Calculations on ordered Mg0.5Zn0.5S0.25Te0.75 (space group R3m) with HSE06 yield an energy of formation of -0.84 eV per atom.
Calculations on SrTiO3 (strontium titanium oxide) (space group I4/m) ((001) plane strained biaxially by +2%) with PBEsol yield a hole mass (harmonic mean over directions) of 2.335 m_e, an energy relative to the unstrained cell of 3.160 meV/atom and a mean in-plane stress, positive in tension of 1.829 GPa.
With PBEsol+DMFT, we obtain for Hf2Mn3Ga (space group R-3m) a largest lasting moment of a d shell in the paramagnet of 0.740 μB, a largest instantaneous moment of a d shell of 2.150 μB and a mass enhancement of the quasiparticles of 1.698.
Calculations on ordered Mg0.4Hg0.4Zn0.2Se (space group Imm2) with PBEsol yield a mean electron mass of 0.07 electron masses.